Calculated properties

Neutral hydrogen in an interstitial position (H$_{i}$) in In$_{4}$Mg$_{7}$Ca$_{3}$ (space group P$\bar{1}$) (28 atoms per supercell, pure elements as reference) was studied in TM (remark: doubtful: it includes the strain energy of another functional's geometry), where its formation energy equals 0.1 eV. A neutral sulfur vacancy (V$_{S}$) (3-fold site) in AuSbOS (space group P2$_{1}$) (32 atoms per supercell, pure elements as reference) was studied in PET-MAD-S 1.6 (machine-learned potential), where its formation energy equals 1.2 eV.